Compound  Symmetry  Method  Remark  Mixing energy relative to Zr4P3O and Hf4P3O in the Cmmm structure [meV atom⁻¹]
orthorhombic Hf3OP3Zr  No. 74  GAM  doubtful: it includes the strain energy of another functional's geometry  -2.047